Calculated properties

[HSE06 with spin-orbit coupling] Na2YBiS4 (#5): HSE06 direct–fundamental gap difference including SOC = 0.04 eV, E_g(HSE06) − E_g(HSE06+SOC) = 1.00 eV
[HSE06 with spin-orbit coupling] YMgTl (#216): HSE06 direct–fundamental gap difference including SOC = 0.04 eV, E_g(HSE06) − E_g(HSE06+SOC) = 0.17 eV
[HSE06 with spin-orbit coupling] Bi2Ge2TeSe4 (#164): HSE06 direct–fundamental gap difference including SOC = 0.04 eV, E_g(HSE06) − E_g(HSE06+SOC) = 0.57 eV
[HSE06 with spin-orbit coupling] hexagonal GST: HSE06 direct–fundamental gap difference including SOC = 0.00 eV, E_g(HSE06) − E_g(HSE06+SOC) = 0.29 eV